First-principles data

Crystal, Symmetry, Case, Method, Remark, Theoretical band gap [eV]
ordered HfSSe0.5Te0.5, Pm, "Pm ordering, 40% unlike pairs", r2SCAN+rVV10, doubtful: a label or description may not fit the structure that was computed, 0.29